Compound & System & Method & C 2p share of the orbital emptied by vertical ionization [%] & Root-mean-square radius of the orbital emptied by vertical ionization [Å] \\
\hline
gaseous MgCpPh & name: (cyclopentadienyl)(phenyl)magnesium & ωB97M-V//ωB97X-D3(BJ) & 99 & 2.0 \\